First-principles data

We ran ωB97M-V//ωB97X-D3(BJ) on gaseous C2HF (name: fluoroacetylene) (remark: the ion is at best metastable) and found that its adiabatic electron affinity is -0.27 eV. We ran B2GP-PLYP-D3(BJ)//ωB97X-D3(BJ) on gaseous EtSH (name: ethanethiol) (remark: not checked against measurements; the ion is at best metastable) and found that its adiabatic electron affinity (anion is a weakly bound complex of fragments) is -0.68 eV and its E(neutral) − E(anion) at the optimised anion geometry (weakly bound fragments) is 2.35 eV. We ran ωB97M-V//ωB97X-D3(BJ) on gaseous GaMe(dmp) (name: (3-dimethylaminopropyl)(methyl)gallium) (remark: not checked against measurements) and found that its adiabatic electron affinity is 0.50 eV. When gaseous TiF2(NMe2) (name: (dimethylamido)difluorotitanium) is calculated with B2GP-PLYP-D3(BJ)//ωB97X-D3(BJ) (remark: not checked against measurements; a ground state's spin is unsure), the adiabatic electron affinity is 0.43 eV and the anion vertical detachment energy is 1.13 eV. When gaseous AlH2(tBu) (name: (tert-butyl)dihydridoaluminium) is calculated with B2GP-PLYP-D3(BJ)//ωB97X-D3(BJ) (remark: not checked against measurements), the adiabatic electron affinity is 0.30 eV and the anion vertical detachment energy is 0.97 eV. We ran CCSD(T)//ωB97X-D3(BJ) on gaseous SnH2Me2 (name: dihydridodimethyltin) (remark: not checked against measurements; the ion is at best metastable) and found that its adiabatic electron affinity is -0.71 eV and its anion vertical detachment energy is 0.59 eV. We ran ωB97M-V//ωB97X-D3(BJ) on gaseous C6H7 (SMILES [CH2]C1=CC=CC1) (remark: not checked against measurements) and found that its adiabatic electron affinity is 0.54 eV. When gaseous AlMe2(tBu) (name: (tert-butyl)dimethylaluminium) is calculated with r2SCAN-D4//ωB97X-D3(BJ) (remark: not checked against measurements; the ion is at best metastable), the adiabatic electron affinity is 0.26 eV and the anion vertical detachment energy is 0.94 eV. When gaseous SnCl2(OSiMe3) (name: dichloro(trimethylsiloxo)tin) is calculated with ωB97M-V//ωB97X-D3(BJ) (remark: not checked against measurements), the adiabatic electron affinity is 3.97 eV. We ran B2GP-PLYP-D3(BJ)//ωB97X-D3(BJ) on gaseous CoCp(CO)(N2) (name: carbonyl(cyclopentadienyl)(dinitrogen)cobalt) (remark: not checked against measurements; the double hybrid and the other functionals disagree; a ground state's spin is unsure; the ion is at best metastable) and found that its adiabatic electron affinity is -1.29 eV. We ran ωB97M-V//ωB97X-D3(BJ) on gaseous Ir(CO)(SMe2) (name: carbonyl(dimethyl sulfide)iridium) (remark: not checked against measurements) and found that its adiabatic electron affinity is 0.43 eV. We ran ωB97M-V//ωB97X-D3(BJ) on gaseous AlMe(CH2tBu) (name: methyl(neopentyl)aluminium) (remark: not checked against measurements) and found that its adiabatic electron affinity is 1.03 eV.